[HISS] Zr3Mg (space group Pmmm): average volume per atom = 23 A^3/atom
[hybrid DFT (HSE06)] TiNbAl6 (space group #123): density of states within about 0.2 eV of the Fermi energy = 0.221 states/eV per atom, G_VRH = 107.3 GPa, VRH Young's modulus = 250.4 GPa, elastic stiffness constant C11 = 238.2 GPa, elastic stiffness constant C12 = 99.68 GPa, elastic stiffness constant C13 = 46.82 GPa